Calculated properties

| formula | symmetry | functional | result |
|---|---|---|---|
| C10H9AgF3N3O3S | P-1 | r2SCAN+rVV10 | elastic constant C44 5.4 GPa; elastic constant C55 7.8 GPa; elastic constant C66 6.1 GPa; elastic constant C14 2.1 GPa; elastic constant C15 -3.2 GPa; elastic constant C16 2.4 GPa |
| SrRh2IrGa4 | R-3m | DFT (r2SCAN) | elastic constant C11 220 GPa; elastic constant C12 88.6 GPa; elastic constant C13 50.0 GPa; elastic constant C33 128 GPa; elastic constant C44 51.5 GPa; elastic constant C14 -20.8 GPa |
| BaCuCrS3 | P2_1/m | DFT (r2SCAN) | elastic constant C44 39.0 GPa; elastic constant C55 32.4 GPa; elastic constant C66 50.9 GPa; elastic constant C15 -14.5 GPa; elastic constant C25 -3.7 GPa; elastic constant C35 9.5 GPa |
| Sc10Sn3Bi3 | P-62m | DFT (r2SCAN) | elastic constant C11 147 GPa; elastic constant C12 55.5 GPa; elastic constant C13 31.5 GPa; elastic constant C33 129 GPa; elastic constant C44 43.4 GPa |